Computed values

crystal & symmetry & system & method & result \\
\hline
monoclinic C$_{16}$H$_9$N$_3$O$_2$ & Cc & - & r2SCAN+rVV10 shifted to the HSE06 gap & RI (long-wavelength limit) 1.92; electronic dielectric constant 3.67; optical constant n at 589 nm 2.02; Δn (long-wavelength limit) 0.507; birefringence at 589 nm 0.613; Abbe value 9.9 \\
CuTm2B4O10 & P21/c & - & r2SCAN & minimum B–O interatomic distance 1.41 Å; minimum Cu–O interatomic distance 1.93 Å; minimum Tm–O interatomic distance 2.17 Å \\
tetragonal Ti$_2$RhAu & P4/mmm & - & r2SCAN & reflectance trough wavelength 490 nm; dip reflectance 45 % \\
monoclinic K$_2$Ni(CO$_3$)$_2$·4H$_2$O & P2$_1$/c & - & r2SCAN+U+rVV10 & elastic stiffness C46 -1.1 GPa \\
tetragonal AgMgAsO$_4$ & I-4 & - & r2SCAN & zz component of the As electric-field-gradient tensor in its principal axis system -0.50 ×10²¹ V/m²; EFG asymmetry parameter η at the As site 0.00; As quadrupolar coupling constant C$_Q$ (absolute value) 3.77 MHz; highest nuclear quadrupole resonance frequency of arsenic 1.88 MHz; zz component of the O electric-field-gradient tensor in its principal axis system 11.9 ×10²¹ V/m²; EFG asymmetry parameter η at the O site 0.36 \\
Cs2Nb3F9 & C2/m & - & r2SCAN & net magnetic moment μ 0.00 μB per atom \\
monoclinic NH$_4$Y(SO$_4$)$_2$·H$_2$O & P2$_1$/c & - & r2SCAN & occupation n_2p per N atom 4.2; occupied N 2p band centre relative to the VBM -6.72 eV; occupation n_1s per H atom 0.4; occupied H 1s band centre relative to the VBM -6.91 eV; occupation n_4d per Y atom 1.1; occupied Y 4d band centre relative to the VBM -3.98 eV \\
Ag2PuCl6 & Pnnm & - & r2SCAN+U & abs(m$_{spin}$) on Pu (SOC) 3.77 Bohr magnetons; net spin moment with SOC 3.86 μB per formula unit \\
CaLa5Pt6 & Immm & - & r2SCAN & plasma frequency 4.41 eV; root-mean-square Fermi velocity 5.83 ×10⁵ m/s; λ × ρ$_0$ 15.5 ×10⁻¹⁶ Ω m²; minimum plasma frequency 3.96 eV; highest plasma frequency ω$_p$ in any direction 4.76 eV; product of bulk resistivity and mean free path (ρ$_{0λ}$) along the optimal axis 13.4 ×10⁻¹⁶ Ω m² \\
orthorhombic ordered Fe$_7$Ga$_{0.5}$Al$_{0.5}$ & Cmmm & - & r2SCAN & shortest Fe–Fe distance 2.45 Å; minimum Fe–Al interatomic distance 2.50 Å; minimum Fe–Ga interatomic distance 2.50 Å \\
tetragonal LaPtCuAl$_2$ & P4/nmm & - & r2SCAN & calculated bandgap energy 0.00 eV \\
trigonal Ca$_6$N$_3$ICl$_2$ & P-3m1 & - & r2SCAN shifted to the HSE06 gap & ordinary index n$_o$ at 589 nm (E ⊥ c) 2.19; refractive index n$_c$ at 589 nm 2.21 \\
monoclinic Ag$_5$Cl$_5$F$_2$ & C2/m & - & r2SCAN & mean Bader atomic volume of silver 18.4 Å3; mean Bader atomic volume of chlorine 25.6 Å3; mean Bader atomic volume of fluorine 14.1 Å3 \\
HfTaMnRu & P4mm & 99Ru Mössbauer spectrum & r2SCAN & isomer shift at Ru nuclei with respect to a metallic Ru absorber -0.01 mm/s; e²qQ for Ru -0.05 mm/s; zz component of the Ru electric-field-gradient tensor in its principal axis system -0.58 ×10²¹ V/m²; EFG asymmetry parameter η at the Ru site 0.00 \\
orthorhombic MgPtIn$_2$ & Cmcm & - & r2SCAN & Re(ε) at 633 nm -2.0; ε″(633 nm) 17 \\
rhombohedral Pd$_{12}$Cu$_6$Bi & R-3 & - & r2SCAN & plasma frequency 3.34 eV; root-mean-square Fermi velocity 3.10 ×10⁵ m/s; λ × ρ$_0$ 15.6 ×10⁻¹⁶ Ω m²; minimum plasma frequency 3.14 eV; highest plasma frequency ω$_p$ in any direction 3.70 eV; product of bulk resistivity and mean free path (ρ$_{0λ}$) along the optimal axis 12.8 ×10⁻¹⁶ Ω m² \\